DFT results

Formula, Space group, Theory, Remark, Formation energy per atom [eV atom⁻¹]
rhombohedral NiLi₂Mn₂O₆, "R3, No. 146", HSE06, doubtful: it includes the strain energy of another functional's geometry, -1.8